Computed values

formula	symmetry	case	functional	remark	E_vac − E_VBM [eV]	measured
NaBaAlTeO6	F-43m, no. 216	(110) surface plane	r2SCAN	-	6.28	-
V2SiO4	Pnma, no. 62	(010) surface plane	r²SCAN+U	-	3.09	-
Sc2IrO6	P321, no. 150	(01-11) surface plane	r2SCAN	-	5.87	-
Li2Mn2GeO5	Pnma, no. 62	(100) surface plane	r2SCAN	-	4.25	-
ThOTe	P4/nmm, no. 129	(001) surface plane	r²SCAN+rVV10	-	5.70	-
CsSrI3	Cmcm, no. 63	(130) surface plane	r2SCAN	-	5.83	-
KNa2P	Fm-3m, no. 225	(111) surface plane	r2SCAN	-	1.90	-
YMgZrN3	C2/m, no. 12	(131) surface plane	r2SCAN	-	3.71	-
Tl2BaGeTe4	P-421c, no. 114	(110) surface plane	r2SCAN	-	4.47	-
Al2Ge2O7	P-1, no. 2	(010) surface plane	r2SCAN	-	7.74	-
Ba5Sc2Ru2O13	Cmcm	(010) surface	r2SCAN	-	3.06	-
Na2Mn2GeO5	Pnma, no. 62	(100) surface plane	r2SCAN	-	3.88	-
ClF5	I4, no. 79	(120) surface plane	r2SCAN	-	9.59	-
MgB4O7	P6122, no. 178	(0001) surface plane	r²SCAN+rVV10	-	8.10	-
Be3Al2C3	R-3m, no. 166	(0001) surface plane	r2SCAN	-	3.56	-
Ca3TbAlTi3O12	Pc, no. 7	(010) surface plane	r2SCAN	4f levels left out	6.34	-
Ba2MgC6O6N6	R-3, no. 148	(0001) surface plane	r2SCAN	-	5.34	-
Zn2SiO4	I-42d, no. 122	(110) surface plane	r2SCAN	-	7.92	-
Ba3Cd2Sc2As2O5	I4/mmm	(105) surface	r2SCAN	-	2.54	-
MgB2O4	C2/c, no. 15	(100) surface plane	r2SCAN	-	7.30	-
AgInS2	R-3m, no. 166	(10-11) surface plane	r2SCAN	-	5.71	-
NaGaH4	Cmcm, no. 63	(100) surface plane	r2SCAN	-	6.96	-
SiO2	I-42d, no. 122	(110) surface plane	r2SCAN	-	6.88	SiO2 (amorphous): ionisation energy = 9.4 eV
α-V2O5	-	(001) surface plane	r²SCAN+rVV10	-	9.02	-